Computed values

When a bilayer of GaSe-type GaInS2 (S-Ga-In-S from the bottom) with its upper layer shifted 1/6 of the cell's long diagonal from AbbA AbbA stacking (sites lettered from the bottom, anions in capitals, AbbA BccB is at 1/3) is calculated with r2SCAN+rVV10 (remark: not checked against measurements), the total energy relative to the AbbA BccB-stacked bilayer is 46.73 meV per unit cell, the interlayer separation measured between the facing planes of atoms is 3.489 angstrom and the electrostatic potential step Δφ across the slab (vacuum above minus below) is -770.0 mV.
When V_O close to the interface in SiO2/Si(001) model 3 (0.9 Å into the Si from interface 1, total charge 0, reaction: Si-Si + H2O → Si-OH + H-Si) is calculated with HSE06 (remark: one path at one site in one model; the bonds that change differ from those named; the reactants have a lower arrangement; not checked against measurements), the energy of the reaction-path starting point relative to the neutral site and H2O at infinite separation is 0.12 eV.
We ran LDA on perovskite BaZrO3 with 1 In for Zr and 1 F for O in 8 formula units (lowest arrangement found, stress-free, space group Pm, pseudocubic axes a ≤ b ≤ c) (remark: not checked against measurements) and found that its unit-cell dimension a is 4.131 angstrom, its unit-cell edge length b is 4.156 angstrom, its unit-cell dimension c is 4.163 angstrom, its V_f.u. is 71.46 Å³ and its average M–X–M angle between connected octahedra is 169.8 degrees.
We ran HSE06 on r2SCAN geometries on an In atom (bonded to 5 O; to 6 O without the defect; 2.39 Å from the defect) at an O vacancy (charge +2; the missing O was bonded to 1 In and 2 Ga; nearest metals Ga at 1.8 Å, In at 2.4 Å, Ga at 2.7 Å, Ga at 3.2 Å and In at 3.6 Å) in a-InGaZnO (In:Ga:Zn = 1:1:2) (remark: such values missed their lab check, which had only other elements; a learned potential made the glass) and found that its ¹¹⁵In NQCC (C_Q) is -216 MHz.
When Pt(PF3)(ads) → Pt(ads) + PF3(ads) on Pt(111) is calculated with RPBE//rev-vdW-DF2, the energy barrier for the surface reaction from the adsorbed initial state is 0.86 eV.
We ran r2SCAN+rVV10//rev-vdW-DF2 on RuH2(PF3)4 on Ru(0001) with 10.1 preadsorbed H atoms per nm² (1.59 nm² cell) (remark: the same calculation in rev-vdW-DF2 missed its lab check on clean surfaces; an adsorbed state may be short-lived; it may split as it lands; the search may have missed a lower arrangement of the layer) and found that its ΔE_ads (negative for stable adsorption) is -0.74 eV.
When a Cu-on-Si substitution in beta-SiC (3C polytype, charge 0, spin 3/2, about Td symmetry, nucleus: Si with 4 C at 1.88 to 1.89 Å, 5.34 Å from the atom with the most spin, mean of 12 alike) is calculated with DD-PBE0 on HSE06 geometries, the Voronoi spin population of the atom is -0.001 electrons.
When Cl diffusion along the coincidence interface of Ir(111) with Ti-terminated TiN(111) (matched at 16:13 surface cells, rotated by 13.9°, TiN strained by 0.8% and 0.8%) is calculated with r²SCAN (remark: this method missed its lab check; an idealized interface), the segregation energy referenced to the solute's lowest-energy site in bulk Ir (negative values favor segregation) is -2.17 eV.
We ran PBEsol ΔSCF on HSE06 geometries on an N atom (bonded to 2 Si at 1.63 to 1.65 Å with an angle of 117°; 2.7 Å from the defect's centre; 3.5 Å into the amorphous Si3N4 from the interface at the Ga face (0001) of GaN) at an N vacancy (charge -1; 5.1 Å into the amorphous Si3N4 from the interface at the Ga face (0001) of GaN) in a stack of Si3N4/GaN system (polar GaN orientations) (remark: atoms' shifts narrowly missed their lab check; one small model of the interface; includes a wider rearrangement of the stack; atoms move off their sites; a lower structure may be missing; includes this model's interface dipole) and found that its N 1s core-level shift relative to the mean binding energy inside defect-free GaN is -1.91 eV, its ΔE_init(N 1s) relative to the mean binding energy inside defect-free GaN is -2.51 eV and its contribution of final-state effects to the nitrogen 1s XPS peak shift from the mean position inside the GaN without the defect is 0.60 eV.
When a surface O atom (bonded to 2 Zn, and to Mo of the adsorbate; level with the adsorbate-free surface's top heavy atom) beside intact adsorbed MoF6 on adsorbate-free wurtzite-type ZnO(10-10) (coverage 0.75 per nm²) is calculated with r2SCAN on r2SCAN+rVV10 geometries (remark: at best metastable, as a reacted form is lower; a bond of the surface opens; less sure, as electrons probably drifted into a level that the hole pulls down), the final-state Bader charge of O, including the core-hole charge is -0.70 e.
When the band of the antisymmetric Hf-Cl stretch of Cl bonded to Hf (mixed with the symmetric Hf-N stretch of NH2 bonded to Hf and Si; one mode per cell) at the reacting site after the step N-H* + HfCl4 → N-HfCl3* + HCl on α-cristobalite SiO2(101) with 4.9 NH2 per nm² (1.6 nm² cell) is calculated with PBEsol (remark: one of several forms of this termination; the product may have lower forms), the mean bond distance of the stretching bonds is 2.406 angstrom.
When In_Al substitutional defect at the 180° DW on (21-30) in wz-AlN (an IDB* with a kink every 2½ cells, whose step moves those kinks, charge 0, one defect per 123 Å² of wall) is calculated with r2SCAN+rVV10 (remark: not checked against measurements), the energy barrier for the DW to step through the point defect, easy direction of motion is 1.384 eV, the energy barrier for the DW to step through the point defect, hard direction of motion is 1.394 eV, the highest overall energy barrier for domain-wall motion past the defect in the easier direction is 1.705 eV, the overall DW propagation barrier across the defect site (harder direction) is 1.718 eV and the energy barrier for moving the defect-free domain wall over the same wall area is 1.518 eV.
We ran rev-vdW-DF2 on atomic N adsorbed on Co(0001), with a full layer of H in fcc hollows (coverage 1.19 per nm², reacted: NH (with H from the surface, on Co)) (remark: not checked against measurements; other products may be lower) and found that its reactive adsorption energy from the gas (negative if exothermic) is -5.33 eV.
When a single Sb adatom on bare GaAs(110) is calculated with r2SCAN+rVV10, the nearest-neighbour distance to As at the preferred adsorption site is 2.75 angstrom, the adsorption height at the most stable site, measured from the clean surface's topmost atom is 1.02 angstrom, the Bader partial charge at the energetically preferred site is 0.05 e and the adatom spin moment magnitude (Hirshfeld) at the preferred adsorption site is 0.57 Bohr magnetons.
We ran HISS on O-vacancy defect near the interface between HfSiO4 and Si(001) (7.1 Å into the amorphous HfSiO4 from interface 1, the upper (001) face of Si against HfSiO4, total charge 0, reaction: the O vacancy + H2 → 2 H on its cations) (remark: one path at one site in one model; not checked against measurements) and found that its energy of the reaction-path starting point relative to the neutral site and H2 at infinite separation is -0.20 eV, its ΔE_TS vs. neutral site + H2(g) is 0.50 eV and its FS energy referenced to the separated reactants, neutral site and gas-phase H2 is -0.89 eV.
We ran r2SCAN on HSE06 geometries on a missing Ga atom paired with a Ti-on-Ga substitution in β-Ga2O3 (space group C2/m) (charge +1, spin 1/2, on the Ga site with 4 O at a mean 1.84 Å and the Ga site with 4 O at a mean 1.84 Å, about C2 symmetry, nucleus: Ti with 6 O at 1.86 to 2.05 Å, part of the defect, 3.67 Å from the atom with the most spin) (remark: transition-metal guests' couplings missed their lab check; the ground state is unsure; may be spin-contaminated; in a test radical the isotropic part was over 25% off the all-electron value) and found that its ⁴⁷Ti isotropic hyperfine coupling constant is -5.01 MHz and its A_dip(⁴⁷Ti) (A∥ = A_iso + 2A_dip) is 0.30 MHz.
When adsorbed oxygen atoms on the Al-terminated D0₂₃-ZrAl3(110) surface (1.47 nm² cell) is calculated with RPBE//rev-vdW-DF2 (remark: not checked against measurements; the surface itself rearranges; lies above a mixture of thinner and denser layers in rev-vdW-DF2), the average formation energy per adsorbate with respect to O2 gas, 8.2 adsorbates/nm² is -3.86 eV, the average formation energy per adsorbate with respect to O2 gas, 12.2 adsorbates/nm² is -3.89 eV and the average formation energy per adsorbate with respect to O2 gas, 16.3 adsorbates/nm² is -3.91 eV.
When monoclinic HfO2 (P21/c) alloyed with Ba and Ta at 6.25% and 12.5% of the metal sites, respectively (stress-free, one quasi-random Hf26Ta4Ba2O64 cell) is calculated with r2SCAN+rVV10, the Ta effective coordination number is 6.0, the mean Ta bond length is 2.011 angstrom, the Hf effective coordination number is 6.3, the mean Hf bond length is 2.116 angstrom, the Ba effective coordination number is 7.1 and the mean Ba bond length is 2.519 angstrom.
When an ordered monolayer of the phosphonic acid C2H7O3P (R-PO(OH)2 → RPO3H* + H*, R = ethyl, H* on a surface anion) on bare rutile SnO2(110) (3.11 molecules per nm², 2 per cell) is calculated with r2SCAN+rVV10 on rev-vdW-DF2 geometries (remark: this kind of calculation missed its lab check; sensitive to the slab's thickness; such changes were mostly too negative; a proton has passed between the heads, so the equation gives their average form), the work function change upon coating (vacuum level shift, no band bending) is -1.60 eV.
We ran HSE06 on Al on La's site next to Si on La's site in hexagonal La2O3 (space group P-3m1) (in its lowest form at each charge) (remark: depends on the cell's size; not checked against measurements) and found that its ΔE_f (q = -1, E_F = E_VBM) at a hydrostatic volume change ΔV/V_0 = -1.5% is 28 meV, its ΔE_f (q = -1, E_F = E_VBM) at a hydrostatic volume change ΔV/V_0 = +1.5% is -86 meV, its strain-induced shift in formation energy under -2% in-plane biaxial strain on (001), q = -1, E_F = E_VBM is -469 meV, its strain-induced shift in formation energy under +2% in-plane biaxial strain on (001), q = -1, E_F = E_VBM is -24 meV, its strain-induced shift in formation energy for the lowest-energy defect orientation, uniaxial stress along [100], -1% strain, q = -1, E_F = E_VBM is -111 meV and its strain-induced shift in formation energy for the lowest-energy defect orientation, uniaxial stress along [100], +1% strain, q = -1, E_F = E_VBM is -25 meV.
We ran rev-vdW-DF2 on Mo(acac)3 adsorbed on Mo(110) precovered with 4.6 CH3 per nm² (1.75 nm² cell, acac: acetylacetonate) and found that its shortest bond between an Mo atom of the adsorbate and an Mo atom of the surface is 2.59 angstrom, its minimum bond length from adsorbed-species carbon to surface molybdenum is 2.37 angstrom, its minimum bond length from adsorbed-species hydrogen to surface molybdenum is 2.03 angstrom, its minimum bond length from adsorbed-species oxygen to surface molybdenum is 2.07 angstrom, its intra-adsorbate C–H bond length is 1.15 angstrom and its longest intra-adsorbate C-C bond length is 1.52 angstrom.
When interstitial Mn paired with substitutional Ga in Si (charge 0, spin 2, about Cs symmetry, nucleus: Si with 4 Si at 2.33 to 2.36 Å, 4.82 Å from the atom with the most spin, mean of 2 alike) is calculated with r2SCAN on HSE06 geometries, the Voronoi spin population of the atom is 0.021 electrons.
When the reaction ZnEt* → Zn* + Et* (further dissociation; following ZnEt2 → ZnEt* + Et*; the grafted Zn is bonded to three Cu of the surface) on unpassivated Cu(111) surface (0.88 nm² cell) is calculated with RPBE//r2SCAN+rVV10 (remark: not checked against measurements; other bonds change too), the reaction energy (negative = exothermic) is 1.11 eV.
We ran HSE06 on r2SCAN geometries on the F-43m SiGe host with beryllium incorporated at 3.12% of the silicon lattice positions (7.3×10²⁰ cm⁻³) (ordered alloy, periodic array of neutral dopants, at the undoped r2SCAN lattice, no spin-orbit coupling) (remark: this method missed its lab check) and found that its computed carrier-induced bandgap shift at matched hole density (undoped host, uniform neutralising background) is -0.012 eV, its hole effective mass from the plasma frequency (undoped host in jellium, same p) is 0.345 m_e and its unscreened plasma frequency ħω_p (undoped host, same hole density, compensating jellium) is 2.42 eV.
We ran PBE0-D3(BJ) on r2SCAN+rVV10 geometries on the reaction In-O + CH3OH → In-OCH3 + H-O of one molecule with one In-O bond in amorphous-phase In2O3 (lowest found in a search over such bonds) (remark: the same calculation in r2SCAN+rVV10 missed its lab check on reaction energies; a learned potential made the glass; the search is unsure in glasses with a metal; the attacked bond doesn't fully break) and found that its reaction energy relative to the gas-phase molecule and the pristine glass (negative = exothermic) is 0.19 eV.
We ran PBEsol ΔSCF on r2SCAN geometries on La on Al's site next to interstitial Cu in alpha-Al2O3 (space group R-3c) (charge +1, atom: Cu with 6 O at 2.02 to 2.12 Å and 2 Al at 2.17 to 2.26 Å, part of the defect) (remark: such values missed their lab check, which had only other elements) and found that its Cu 2p core-level shift with respect to Cu_Al in the -2 charge state is 2.64 eV.
When gaseous MoCl5(OSiMe3) (name: pentachloro(trimethylsiloxo)molybdenum) is calculated with binary-encounter-Bethe (BEB) theory on G0W0 levels//ωB97X-D3(BJ) (remark: not checked against measurements), the electron-impact TICS at 100 eV is 35.5 Å², the electron-impact TICS at 200 eV is 27.6 Å², the electron-impact TICS at 500 eV is 15.9 Å² and the electron-impact TICS at 1000 eV is 9.56 Å².
We ran r2SCAN on HSE06 geometries on Hf on Y's site next to interstitial O in cubic Y2O3 (space group Ia-3) (charge 0, spin 1/2, on the Y site with 6 O at a mean 2.28 Å, about C1 symmetry, nucleus: O with 1 O at 2.16 Å, 1 Hf at 2.18 Å and 3 Y at 2.27 to 2.49 Å, 2.16 Å from the atom with the most spin) (remark: this charge is never the stable one) and found that its C_Q(¹⁷O) is -4.89 MHz and its Voronoi spin population of the atom is 0.348 electrons.
We ran r2SCAN+rVV10 on a C atom (bonded to 2 C, and to Ru of the surface) of intact adsorbed dicobalt hexacarbonyl tert-butylacetylene on bare RuAl(110) (coverage 1.00 per nm²) (remark: partly dissociated, with a bond stretched by over 18%; at best metastable, as a reacted form is lower) and found that its shortest C–C bond length is 1.40 angstrom, its d_max(C–C) is 1.51 angstrom, its C(adsorbate)-Ru(surface) bond distance is 1.93 angstrom and its height z (z = 0 at the top heavy atom of the adsorbate-free surface) is 2.0 angstrom.
We ran ωB97M-V/SMD//B3LYP-D4 with 12 explicit outer waters on the aqueous equilibrium [Hg(C3H3O4)(OH)(H2O)2] ⇌ [Hg(C3H2O4)(OH)(H2O)2]⁻ + H⁺ (ligand, in any protonation state: malonate) (remark: this method missed its lab check; the method's mean absolute error on like measurements is 1.6 log units; a structure keeps a stray imaginary mode) and found that its ionisation constant pKa at 25 °C is 4.5 and its standard Gibbs free energy change for the reaction at 25 °C is 25.8 kJ/mol.
We ran r²SCAN on C replacing O near the interface of an amorphous HfO2 layer on amorphous InGaZnO4 (1.0 Å into the amorphous InGaZnO4 from interface 2) (remark: one site in one model; one charge is only metastable; the glass itself may hold the carrier; includes a wider rearrangement of the stack; the same calculation in HSE06 missed its lab check) and found that its (+6/+4) charge transition level above the a-InGaZnO4 VBM is 1.86 eV, its (+3/+2) charge transition level above the a-InGaZnO4 VBM is 1.94 eV, its (+2/+1) charge transition level above the a-InGaZnO4 VBM is 2.28 eV and its (+1/0) charge transition level above the a-InGaZnO4 VBM is 2.14 eV.
When O bound to the Ta vacancy in TaB2 (space group P6/mmm) is calculated with PBEsol on rescaled r2SCAN geometries (remark: not checked against measurements; the real crystal is probably full of vacancies, unlike this ideal one), the log₁₀(N_vac/N_host) for a trapped O fraction of 0.5 at T = 100 °C is -17.3, the log₁₀(N_vac/N_host) for a trapped O fraction of 0.5 at T = 400 °C is -10.0 and the log₁₀(N_vac/N_host) for a trapped O fraction of 0.5 at T = 800 °C is -6.6.